Compound & Symmetry & Case & Method & Remark & Calculated band gap [eV] & lab value \\
\hline
CsYbS$_2$ & R$\bar{3}$m & (11$\bar{2}$0) facet, t$_{film}$ = 7.9 Å & r2SCAN & doubtful: two programs disagree under PBEsol; 4f levels left out & 2.89 & - \\
CeCoSb$_2$ & P4/nmm & (101) facet, t$_{film}$ = 11.8 Å & PBEsol & - & 0.00 & - \\
RhZnSn & F-43m & (110) surface, 10.7 Å film & HISS & - & 0.00 & - \\
Na$_2$CdBr$_2$Cl$_2$ & Cmmm & - & HSE06 & - & 4.22 & - \\
BaCuGe$_3$ & I4mm & - & PBEsol+SOC & - & 0.00 & - \\
ZrNbMn$_2$ & P4/mmm & (110) facet, t$_{film}$ = 6.5 Å & PBEsol+DMFT & - & 0.00 & - \\
L10 AuCu & - & (101) facet, t$_{film}$ = 15.5 Å & WC & - & 0.00 & - \\
hexagonal lithium iodate & - & (10$\bar{1}$0) facet, t$_{film}$ = 9.4 Å & PBEsol & - & 3.87 & bulk LiIO3 (P63): band gap = 4.37 eV (298 K) \\
RuNi2Cu2Al5 & P4/mmm & (110) surface, 4.2 Å film & HSE06 & - & 0.00 & - \\
Hg$_2$ZnTe$_3$ & P3m1 & (11$\bar{2}$0) facet, t$_{film}$ = 4.5 Å & HSE12s & - & 2.28 & - \\
SnGeSe4 & P21/m & sheet, 1 layer & HSE06+D3 & - & 0.96 & - \\
Sc$_2$In$_3$ & P4/m & (110) facet, t$_{film}$ = 10.0 Å & r2SCAN+SOC & - & 0.00 & - \\